Calculations on AuSbTe (P-1, triclinic) with r2SCAN+rVV10 yield a theoretical density of 9.07 g/cc, an energy relative to the most stable decomposition products of 11 meV atom⁻¹, a cohesive energy per atom of 3.15 eV atom⁻¹ and an electronic DOS g(EF) of 0.23 per eV per atom.
With r2SCAN meta-GGA, we obtain for RhVO4 (I4_1md, tetragonal) a theoretical density of 5.96 g/cc, an energy relative to the most stable decomposition products of 22 meV atom⁻¹ and a cohesive energy per atom of 5.40 eV atom⁻¹.